compound & system & method & remark & infrared intensity per cell for polarization perpendicular to the surface [km/mol] \\
\hline
fully H-covered Si(111) surface (one terminal H per first-layer Si) & band of the rock of CH3 bonded to Si (the higher in wavenumber of 2 such; 3 modes per cell) at the reacting site after the step Si-H* + SiMe3(NMe2) → Si-SiMe3* + HNMe2, slab model with a cell area of 1.2 nm² & rev-vdW-DF2 & not checked against measurements; the product may have lower forms & 62 \\
α-cristobalite SiO2(101) with 4.9 single silanols per nm² & band of the Si-O stretch of OH bonded to Hf and Si (one mode per cell) at the reacting site before the step O-HfCl3* + Me2NNH2 → O-HfCl2(NHNMe2)* + HCl (earlier: HfCl4 binds at O-H and loses Cl as HCl), 1.6 nm² cell & GGA-PBEsol & not checked against measurements; less sure, as it couples to atoms that were held & 26 \\
β-Si3N4(0001) with 6.0 NH2 and 6.0 NH per nm² & band of the Mo-N stretch of N bonded to Mo and Si (mixed with the twist of NH2 bonded to two Si; Si-N stretch of N bonded to Mo and Si; one mode per cell) at the reacting site after the step N-MoF5* + N2H4 → N-MoF4(NHNH2)* + HF (earlier: MoF6 binds at N-H and loses F as HF; one surface proton had also moved), 1.5 nm² cell & r2SCAN+rVV10 & not checked against measurements; the product may have lower forms & 170 \\